compound; theory; remark; defect segregation energy with respect to bulk RhAl (negative = bound) [eV]
diffusion of the interstitial N along the Σ3 (111)[1-10] symmetric tilt grain boundary in CsCl-type RhAl; r²SCAN; not checked against measurements; -1.29